DFT results

[r²SCAN] ordered Zr₀.₅Ti₀.₅TaSi₄ (space group Pmm2, No. 25), Pb substituting for Ti, 1 in every 4 substituted: substitution energy = 6.2 eV
[PBEsol+D3(BJ)] LiCdHgGaTe₄ (space group I4̄, No. 82): compression modulus = 40 GPa
[r²SCAN] CaFeSn3 (space group I4mm), (100) surface, 4.7 Å film (remark: doubtful: it includes the strain energy of another functional's geometry): surface energy = 0.5 J/m²
[mBEEF] Ca₂In₂Bi₃, thin film exposing the (001) face, film thickness ca. 10 Å, {0001} surface in the underlying hexagonal setting: E_vac − E_F = 4.2 eV
[GGA-PBEsol] NaH (space group Fm-3m), neutral H vacancy, 54-atom cell: net μ_spin per cell = 1 Bohr magnetons, maximum atom-resolved spin moment = 0.020 Bohr magnetons
[r²SCAN] ScIn₂GaO₆ (space group Cm, No. 8), neutral In-site vacancy (site 2 of 2), 30 atoms per supercell: net μ_spin per cell = 3 Bohr magnetons, maximum atom-resolved spin moment = 0.724 Bohr magnetons
[HSE06] ScPtGaAl (space group Cmc21), (010) surface, 9.7 Å film: E_vac − E_F = 3.5 eV
[GGA-PBEsol] Zr₅ScFe₄Cu₂ (space group I4/mmm, No. 139): atomic volume = 16 Å³/atom
[LDA] Cu₇Zn₂Ga₂(010) (space group Imm2, No. 44), slab thickness = 16.2 Å: DOS near E_F (about ±0.2 eV) = 0.282 states/eV per atom
[GGA-PBEsol] Mg3ZrAu2 (space group Pmc21), neutral Au-on-Mg antisite (next to 5 Au, 4 Mg and 4 Zr), 24-atom cell: mean radial shift ⟨Δr⟩ of the defect's first neighbours (negative if inward) = -0.015 Å, largest host-atom relaxation distance = 0.169 Å
[HISS] In₆TeS₂Se₃ (space group Cm, No. 8): theoretical band gap E_g = 1.6 eV
[HISS+SOC] Cs₂KRhCl₆(110) (space group Fm3̄m, No. 225), slab thickness = 7.4 Å: E_vac − E_CBM = 2.9 eV
[HSE06] ordered In₀.₂₅Al₀.₇₅P₀.₅As₀.₅(112̄0) (space group R3m, No. 160), slab thickness = 4.0 Å: ionization potential (IP) = 6.2 eV
[SOGGA] In₄NAs₃ (space group P4̄m2, No. 115): theoretical ε(lowest unoccupied) − ε(highest occupied) = 0.000 eV
[HSEsol] ZrMn₆Ge₆ (space group P6/mmm, No. 191), Ga substituting for Ge (site 2 of 3), 16.7% Ga substitution (remark: doubtful: the cell isn't fully relaxed): DOS near E_F (about ±0.4 eV) = 0.398 states/eV per atom, spin polarization near E_F = -16.95 %, net μ_spin per cell = 20.89 Bohr magnetons, maximum atom-resolved spin moment = 3.702 Bohr magnetons
[LDA] ordered Mn₃Al₀.₅Ga₀.₅ (space group P4/mmm, No. 123): DOS near E_F (about ±0.4 eV) = 1.462 states/eV per atom, spin polarization near E_F = 13.25 %, maximum atom-resolved spin moment = 0.769 Bohr magnetons, E_MCA (positive: easy axis, negative: easy plane) = -0.091 meV/atom, magnetocrystalline anisotropy energy per unit volume (positive values favor an easy axis) = -1.296 MJ/m³, orbital moment m_orb of the most strongly magnetic element = 0.008 Bohr magnetons
[optPBE-vdW] Pt₄Au(110) (space group I4/m, No. 87), slab thickness = 13.3 Å: E_vac − E_F = 5.5 eV
[optB88-vdW] Ag₈Cu (space group P1̄, No. 2): DOS near E_F (about ±0.2 eV) = 0.247 states/eV per atom
[r2SCAN+D3(BJ)-ATM] TaSn₃S₇Se (space group P3m1, No. 156), neutral S-site vacancy (site 5 of 7), 36 atoms per supercell: DOS near E_F (about ±0.4 eV) = 0.152 states/eV per atom
[r2SCAN+D3(BJ)] Ta₂WS₆ (space group C2/m, No. 12): average distance d_avg from S to the 3 nearest atoms = 2.459 Å
[LAK] IrAl₃ (space group P6₃/mmc, No. 194), Co substituting for Ir, 25% Co substitution: DOS near E_F (about ±0.4 eV) = 0.198 states/eV per atom
[SevenNet-0 (machine-learned potential)] Pt₂NiCuAl₆ (space group P3m1, No. 156): VRH shear modulus G = 33.84 GPa, isotropic Young's modulus in the Voigt–Reuss–Hill (VRH) scheme = 93.58 GPa, single-crystal elastic constant C11 = 183.5 GPa, single-crystal elastic constant C12 = 116.0 GPa, single-crystal elastic constant C13 = 96.65 GPa, single-crystal elastic constant C33 = 210.6 GPa
[r²SCAN] Pd₃Ge (space group I4/mcm, No. 140): DOS near E_F (about ±0.4 eV) = 0.297 states/eV per atom
[AM05] Sr4Pb4S4TeSe3 (space group R3m) (remark: doubtful: it includes the strain energy of another functional's geometry): mixing energy relative to SrPbSSe and SrPbSTe in the R3m structure = 9.162 meV/atom